Crystal, System, Method, Remark, Result
Si(110) with a monolayer of H (one on each outermost Si atom), "etch step (*Si)(*SiH)2SiF + HF(g) + H2O(g) → (*Si)(*SiH)SiF2 + *SiH2 + H2O(g) (HF breaking the Si-Si chain bond, with H2O as the proton's relay), lateral cell size: 1.25 nm²", HSE06-D3(BJ)//r2SCAN+rVV10, "its k-points omit Γ, so the gap may be too wide", "computed thin-slab bandgap (before the etch step, surface states included) 2.51 eV; pre-reaction highest occupied energy level of the slab with respect to vacuum -5.69 eV; slab LUMO energy vs. vacuum before the reaction step -3.18 eV; computed band gap of the thin slab at the transition state, including surface states 2.24 eV; computed E_g (thin slab with surface states, after the step, any gaseous product desorbed) 2.49 eV; position of the slab's highest occupied electronic level after the step and loss of any gaseous product (vacuum level set to zero) -5.75 eV"
non-crystalline Si₃N₄ with areal densities of 4.3 fluorine atoms/nm² and 4.3 NH groups/nm², "etch step (*N)2SiF2 + ClF3(g) → (*N)SiF3 + *N(ClF2) (ClF3 breaking the Si-N back bond; once the site has reacted with 1 HF), Si site with initial bond lengths Si-F 1.58, 1.58 Å and Si-N 1.72, 1.74 Å, breaking the 1.72 Å bond, 1.16 nm² cell", r2SCAN+rVV10, "one patch of a glass that a learned potential made; one site of one small amorphous model; the surface is metastable, as it has a lower form", "computed thin-slab bandgap (before the etch step, surface states included) 4.18 eV; computed band gap of the thin slab at the transition state, including surface states 0.11 eV"
α-cristobalite SiO2(101) with 4.9 single silanols per nm², "reaction Y-O-H* + GaMe3 → Y-O-GaMe2* + CH4 (next cycle's ligand exchange; following O-H* + YCp3 → O-Y(C5H5)2* + CpH and then O-Y(C5H5)2* + H2O → O-Y(C5H5)(OH)* + CpH and then O-Y(C5H5)(OH)* + H2O → O-Y(OH)2* + CpH; the grafted Y is bonded to three O and one OH of the surface), 1.63 nm² cell", HSE06-D3(BJ)//r2SCAN+rVV10, "a surface group had already gained or lost an atom, unlike in the equation; the starting fragment isn't quite the equation's", computed electronic gap of the thin slab model with its surface states prior to the reaction step 6.60 eV; vacuum-aligned highest occupied eigenvalue of the initial slab -7.75 eV; energy of the slab's lowest unoccupied state relative to the vacuum level before reaction -1.15 eV; computed thin-slab band gap including surface states at the transition state 5.24 eV; computed post-reaction bandgap of the thin slab with surface states included and any volatile product desorbed 4.97 eV; ε_HOMO of the product slab relative to the vacuum level after removal of any volatile product -6.40 eV
otherwise clean AlN(10-10) surface, "reaction Al(CH3)2* + H* → AlCH3* + CH4(g) (elimination from an adsorbed fragment; the group's CH3 leaves with the other site's H) at two bonded surface atoms (Al-H and N-Al(CH3)2), computational cell spanning 1.23 nm^2", HSE06-D3(BJ)//r2SCAN+rVV10, "its k-points omit Γ, so the gap may be too wide; the surface rearranged as it relaxed", "computed electronic gap of the thin slab model with its surface states prior to the reaction step 4.21 eV; vacuum-aligned highest occupied eigenvalue of the initial slab -6.65 eV; energy of the slab's lowest unoccupied state relative to the vacuum level before reaction -2.44 eV; computed post-reaction bandgap of the thin slab with surface states included and any volatile product desorbed 2.44 eV; ε_HOMO of the product slab relative to the vacuum level after removal of any volatile product -4.79 eV; lowest unoccupied orbital energy of the slab on the vacuum scale after the step, once any gaseous product has left -2.35 eV"
(100)-oriented Si₀.₅Ge₀.₅ with a 2×1 surface whose dimer atoms each carry one H, "etch step (*Ge)(*Si)(*SiH)GeH + H2O(g) → (*Si)(*SiH)GeH(OH) + *GeH (H2O breaking the Ge-Ge back bond), reacting Ge with initial Ge–H 1.54 Å, Ge–Si 2.40 and 2.46 Å and Ge–Ge 2.44 Å, 2.44 Å bond cleaved, 1.22 nm² supercell", HSE06-D3(BJ)//r2SCAN+rVV10, "its k-points omit Γ, so the gap may be too wide; one random arrangement of the alloy", "computed thin-slab bandgap (before the etch step, surface states included) 2.07 eV; pre-reaction highest occupied energy level of the slab with respect to vacuum -5.26 eV; slab LUMO energy vs. vacuum before the reaction step -3.19 eV; computed band gap of the thin slab at the transition state, including surface states 1.90 eV; computed E_g of the thin slab with adsorbed products, surface states included 2.17 eV"
Ge(110) with a monolayer of H (one on each outermost Ge atom), "etch step (*Ge)(*GeH)2GeF + HF(g) + H2O(g) → (*GeH)2GeF2 + *GeH + H2O(g) (HF breaking the Ge-Ge back bond, with H2O as the proton's relay), lateral cell size: 1.36 nm²", HSE06-D3(BJ)//r2SCAN+rVV10, "its k-points omit Γ, so the gap may be too wide", "computed thin-slab bandgap (before the etch step, surface states included) 2.48 eV; pre-reaction highest occupied energy level of the slab with respect to vacuum -5.36 eV; slab LUMO energy vs. vacuum before the reaction step -2.88 eV; computed E_g (thin slab with surface states, after the step, any gaseous product desorbed) 2.49 eV; position of the slab's highest occupied electronic level after the step and loss of any gaseous product (vacuum level set to zero) -5.75 eV; lowest unoccupied orbital energy ε_LUMO of the slab relative to E_vac (post-step, any volatile product removed) -3.25 eV"